Calculated properties

hybrid DFT (HSE06) predicts that the (100) surface of Cu2AlBSe4 (I-4) (5.4 Å film) (remark: doubtful: the cells may differ in a second way, such as a distortion that only some of them made, so their differences needn't come from the stated change) has an EA of 4.21 eV.
GAM predicts that the (11-20) face of K2PdNiH6 (P-3m1, #164) (8.4 Å thick layer) has a density of states N(E) averaged over approximately EF ± 0.2 eV of 0.055 states/eV per atom.
hybrid DFT (HSE06) predicts that the (101) face of Zr5RuFe4 (P4/mmm, #123) (6.2 Å thick layer) has a workfunction of 3.62 eV.
DFT-PBEsol gives the (10-10) face of CuIn6Sb2 (P-62m, #189) (20.4 Å thick layer) a surface energy γ of 0.38 J/m2.
DFT-PBEsol predicts that silicon-site tin in ScCu2Si (Cmcm, #63) (1 out of 8) has a substitution energy of 0.89 eV.
rev-vdW-DF2 predicts that the (11-20) face of LaRu (P63/mmc, #194) (9.7 Å thick layer) has a workfunction of 3.04 eV.
B3LYP gives zinc-site cadmium (site 6 of 8) in Zn8S5Te3 (P3m1, #156) (1 out of 32) a theoretical largest spacing between adjacent energy levels near the Fermi level of 1.439 eV and a theoretical energy of the lowest unoccupied state relative to the highest occupied state of 1.439 eV.
DFT (LDA) gives Ti substituting for Nb in Nb2Rh9Zn (P4/mmm) (12.5% Ti) a density of states N(E) averaged over approximately EF ± 0.4 eV of 0.894 states/eV per atom.
HISS gives the (001) face of Ta3Al2C (P4132, #213) (3.5 Å thick layer) a theoretical electronic band gap of 0.00 eV.
EAM (force field) predicts that the (100) face of ZrNi2Al5 (I4/mmm, #139) (10.0 Å thick layer) has a surface energy γ of 1.14 J/m2.
GAM gives a 2D sheet of Cu2TeCl6 an EA of 4.36 eV.
OFR2 predicts that a 2D sheet of NbMo2Se4Te2 has a workfunction of 5.13 eV.
r2SCAN+SOC gives the (110) face of Pd3Se (Cmcm, #63) (13.6 Å thick layer) a theoretical electronic band gap of 0.00 eV.
hybrid DFT (HSE06) gives the (110) face of Ba2HoTaO6 (barium holmium tantalate) (Fm-3m, #225) (11.9 Å thick layer) a theoretical electronic band gap of 3.52 eV.
SG4 gives the (100) face of Ba2Sr2P2O (I4/mmm, #139) (7.2 Å thick layer) (remark: doubtful: it includes the strain energy of another functional's geometry) a surface energy γ of 0.84 J/m2.
DFT (r2SCAN) predicts that Lu substituting for Ti in Sn2TiO4 (P42/mbc) (1 in 4) has a substitution energy of 0.31 eV.
r2SCAN+SOC predicts that the (100) face of TaNb7 (I4/mmm, #139) (11.6 Å thick layer) has a workfunction of 4.62 eV.
BLYP predicts that the (100) face of Mg3Rh2Zn4 (C2/m, #12) (8.3 Å thick layer) has a density of states N(E) averaged over approximately EF ± 0.2 eV of 0.341 states/eV per atom.
DFT-PBEsol predicts that the (001) face of CoNi (C2/m, #12) (15.1 Å thick layer) has a workfunction of 5.04 eV.
DFT (LDA) predicts that tin-site lead in YZnSn (P63/mmc, #194) (1 out of 12) (remark: doubtful: it includes the strain energy of another functional's geometry) has a substitution energy of 0.36 eV.
rev-vdW-DF2 predicts that Sc2TaC2 (C2/c) has a density of states N(E) averaged over approximately EF ± 0.4 eV of 0.436 states/eV per atom.
bond-order (force field) gives the (010) face of CdZnTe2 (Pmc21, #26) (7.7 Å thick layer) a surface energy γ of 0.52 J/m2.
r2SCAN+SOC gives NbRuAu (Cmcm, #63) (remark: doubtful: it includes the strain energy of another functional's geometry) a ΔHf of -0.20 eV atom⁻¹.
DFT (LDA) predicts that a neutral Cu vacancy in MnPdCu4 (F-43m) (24-atom cell) has a density of states N(E) averaged over approximately EF ± 0.4 eV of 0.492 states/eV per atom, a DOS spin polarization near EF of -24.09 %, a M_tot per cell of 16.23 μ_B and a largest single-site spin moment (m_max) of 3.722 μ_B.
r2SCAN+D3(BJ) predicts that a neutral aluminum-on-selenium antisite defect in AlSeO4F (P-1, #2) (vs. pure elements, 28 atoms/cell) has a ΔEf of -0.36 eV.
DFT (LDA) gives a neutral vacancy on the antimony sublattice (site 3 of 3) in Ga6AlAs4Sb3 (Cm, #8) (vs. pure elements, 42 atoms/cell) (remark: doubtful: it includes the strain energy of another functional's geometry) a ΔEf of 2.86 eV.
DFT-PBEsol gives a neutral iron-on-aluminum antisite defect in FeAlF6 (P-31c, #163) (vs. pure elements, 48 atoms/cell) (remark: doubtful: two programs disagree under PBEsol) a ΔEf of 5.96 eV.
DFT (LDA) predicts that a 2D sheet of TaSnS4 (C2/m, #12) (3 monolayers) (remark: doubtful) has a workfunction of 5.96 eV.
PBEsol+DMFT gives the (100) surface of Sr3Cr2O8 (C2) (8.6 Å film) a largest persistent d-electron local moment in the paramagnet of 1.837 μ_B and a largest equal-time local magnetic moment of any d shell of 2.240 μ_B.
optPBE-vdW gives Ni3O4 (I41/amd, #141) (remark: doubtful: the run may have ended in a false, metastable or unconverged electronic or spin state) a density of states N(E) averaged over approximately EF ± 0.4 eV of 0.655 states/eV per atom and a largest single-site spin moment (m_max) of 0.000 μ_B.
DFT-PBEsol gives titanium-site tantalum (3-fold site) in Ti2CoAl (Cm, #8) (1 out of 18) a substitution energy of 0.29 eV.
TASK gives the (100) face of SrPdSb (I41md, #109) (6.7 Å thick layer) a workfunction of 2.87 eV.